aqueous-phase [Mo(C₂H₆O₇P₂)(H₂O)₄]+, octahedral, quartet, ligand bound by 2 phosphoryl O, protonated at alcohol O and phosphoryl O ×2; ligand, in any protonation state: 1-hydroxyethane-1,1-diphosphonate; ωB97M-V/SMD//B3LYP-D4 with no outer waters; minimum Mo–O(phosphoryl) Wiberg bond order 0.46; max. Wiberg bond order Mo···O (ligand phosphoryl) 0.48; smallest Wiberg bond order among the Mo–OH2 bonds 0.33; WBI_max(Mo–OH₂) 0.37